First-principles data

r2SCAN+rVV10 gives rhombohedral InGaAl3N5 (indium gallium aluminum nitride) in R3m a reciprocal of the direction-averaged inverse hole effective mass of 0.705 m_0.
r2SCAN meta-GGA gives orthorhombic TaMo2N (tantalum molybdenum nitride) in Cmmm a volumetric mass density of 11.60 g cm⁻³, a mean NN distance of 2.109 Å, a unit cell dimension a of 4.444 Å, a b lattice parameter of 8.251 Å, a cell length c of 3.022 Å and an average distance from the Mo site to its 2 nearest neighbors of 2.072 Å.
r2SCAN meta-GGA gives tetragonal intermetallic CoCuAl in P4/nmm a V/N of 11.9 Å^3/atom.
HSE06 hybrid DFT gives Heusler MnRu2Sb (remark: without LO-TO splitting) a maximum zone-center phonon frequency (no LO-TO splitting) of 243 cm^-1.